CsHg2Br5 [P21/m, #11] | hybrid DFT (HSE06) | calculated band gap 2.94 eV
Ba8Sr7Bi8ZnIn8O48 [P1, #1], (1 0 -1)-oriented surface | DFT (r2SCAN) | surface energy γ 1.04 J/m^2